We ran r2SCAN meta-GGA on an O atom (bonded to 1 In, 1 Ga and 1 Zn; 3.36 Å from the defect) at interstitial H (charge -1; as a hydroxyl; nearest metals Ga at 2.4 Å, In at 2.7 Å, Ga at 2.7 Å, In at 2.9 Å and Ga at 3.2 Å) in amorphous InGaZnO4 generated with a cooling rate of 3 K/ps (remark: not checked against measurements; a learned potential made the glass; it may ionize in a larger cell; metals trap two of the electrons, and in HSE06 such forms are almost never as stable as charge +1; without the cell's charged background, about 0.2 eV higher per unit of positive charge; with the core hole its sign may differ) and found that its initial-state ΔBE(O 1s) vs. the O mean in the defect-free film is -0.10 eV and its initial-state chemical shift of the O 1s XPS binding energy from the same atom's defect-free value is -0.23 eV.